With r²SCAN, we obtain for an O dangling bond (backed by one Si) near the interface of SiO2 on Si(111) (4.2 Å into the amorphous SiO2 from interface 1) (remark: one site in one model; shallow levels aren't counted; the defect moves or rebonds away from this site; a metastable neutral radical may be missing) a stable charge q for E$_V$ ≤ E$_F$ ≤ E$_C$ of Si of 1 e.